First-principles data

* CuRh(11$\bar{2}$0) surface (space group P$\bar{6}$m2, no. 187), 5.3-Å-thick slab: PBEsol computed band gap 0.00 eV
* K2Au3 (space group Immm), (100) surface, 7.3 Å film: optB86b-vdW work function 3.35 eV
* Al$_4$CuRh (space group I422, no. 97): PBE bulk modulus 116 GPa
* Zn$_2$CdSSe$_2$ (space group Cm, no. 8): GLLB-SC hole mass (harmonic mean over directions) 0.316 m_e